First-principles data

## V2HfO6 (010) surface (No. 12), V2HfO6 termination above V2HfO6, from the bulk band edges
HSE results
electron affinity χ: 3.74 eV